When Sr2Pb4Sb3As (Cm) is calculated with DFT (LDA) (remark: doubtful: it includes the strain energy of another functional's geometry), the ΔH_f is -0.46 eV per atom.
When Pt3Ni2Au (P4/mmm) is calculated with MS0 (remark: doubtful), the ΔH_f is -0.11 eV per atom.
When V4TiC4 (I4/m) is calculated with DFT (PBEsol), the ΔH_f is -0.68 eV per atom.
We ran optB88-vdW on TiHfNiAu (P4mm) and found that its ΔH_f is -0.43 eV per atom.